Calculated properties

Formula & Space group & Case & Theory & Result \\
\hline
Cs$_2$LaBiS$_4$ & P2/m, monoclinic & - & SevenNet-l3i5 (machine-learned potential) & heat of formation -1.33 eV/atom \\
GaAlN2 & I-42d & - & DFT (PBEsol) & mean atomic volume 10.9 Å3/atom \\
BiSbSeTe2 & P2/m & -1.5% uniaxial strain along [010] & PET-OMAD-S+D3(BJ) (machine-learned potential) & mean atomic volume 28.8 Å3/atom \\
Hf$_2$TaTiN$_2$ & Amm2, orthorhombic & keeping the Hf$_2$ZrTiN$_2$ lattice & OFR2 & mean density of states in a window of roughly ±0.2 eV centred on E$_F$ 0.425 states/eV per atom \\